DFT results

## tetragonal (P42/nmc) phase of HfO2 doped with Y on 6.25% of cation sites, with 1.56% of the O sites vacant for charge compensation, in-plane cell vectors of the polar phase's (001) plane scaled by -3% biaxial strain, own orientation of lowest energy, one special quasi-random Hf30Y2O63 cell
HSE06 on r²SCAN+rVV10 geometries results
remark: not checked against measurements
offset of the highest occupied level from that of the polar Pca2_1 film, aligned at the anions: -0.06 eV
conduction-band offset relative to the polar Pca21 film (anion-aligned): 0.77 eV

## monoclinic P21/c HfO2 with 6.25% cation-site Gd doping and 1.56% of O sites vacant for charge compensation, in-plane cell vectors of the polar phase's (001) plane scaled by +1% biaxial strain, own orientation of lowest energy, one special quasi-random Hf30Gd2O63 cell
HSE06 on r²SCAN+rVV10 geometries results
remark: not checked against measurements; 4f levels left out
offset of the highest occupied level from that of the polar Pca2_1 film, aligned at the anions: -0.04 eV
conduction-band offset relative to the polar Pca21 film (anion-aligned): 0.53 eV